First-principles data

Within HSE06 ΔSCF on r2SCAN geometries, Au in an interstitial position in α-Al2O3 (charge +1, atom: Al with 6 O at 1.80 to 1.94 Å and 2 Al at 2.31 to 2.32 Å, part of the defect) (remark: such values missed their lab check, which had only other elements) is found to have a core-level Al 2p binding-energy shift (relative to the perfect crystal) of 0.67 eV. Within HSE06 ΔSCF, an Al atom (bonded to 4 N at 1.89 to 1.90 Å; 6.1 Å into the Al0.25Ga0.75N from the interface at the N face (000-1) of GaN) in a stack of epitaxial Al0.25Ga0.75N constrained to the in-plane lattice of its GaN(0001) substrate (remark: atoms' shifts narrowly missed their lab check; one small model of the interface; the alloy is an ordered stand-in; the frozen core made Al's shifts 12% off in test molecules) is found to have a core-level Al 2p binding-energy shift (relative to the mean line inside the Al0.25Ga0.75N) of -0.01 eV.